Diffusion of sulfur-site selenium via sulfur vacancies in bulk 2H-tungsten(IV) sulfide (space group No. 194) (neutral) was studied in DFT (r2SCAN) (remark: At the highest saddle the closed shell isn't the lowest electronic state; If the spin changes on the way, to 2 unpaired electrons, the barrier in r2SCAN could be as low as 3.18 eV; If the spin changes on the way, to 2 unpaired electrons, the barrier in HSE06 could be as low as 3.23 eV), where its 2D migration barrier in the (0 0 1) plane equals 3.32 eV, its energy at the top of the highest solute-atom jump equals 2.93 eV and its migration barrier ΔE_m in all three dimensions (upper limit) equals 5.48 eV.
Within RPA+ on HSE06's orbitals, Zn migration by the interstitial mechanism in Ge (diamond-cubic, charge 0) (remark: At the lowest form or the saddle a carrier is only weakly bound, and spreads over much of the supercell; HSE06's gap at that k-point is only 0.39 eV in one structure, and the RPA is unsure at small gaps; The program warned of gap_may_close) is found to have an E_mig for diffusion in three dimensions of 0.75 eV.
Within DFT (r2SCAN), ruthenium interstitial migration in ordered zinc-blende Si₀.₅Ge₀.₅ (neutral, unpaired electrons: 2) (remark: The search reached its limit of time before it had tried every likely hop, so a lower path is likelier than usual) is found to have an E_mig for diffusion in three dimensions of 1.07 eV.
Ni migration by the interstitial mechanism in LaAlO3 (rhombohedral, charge +1, unpaired electrons: 1) was studied in RPA+ on HSE06's orbitals (remark: this method missed its lab check), where its E_mig for diffusion in three dimensions equals 2.17 eV.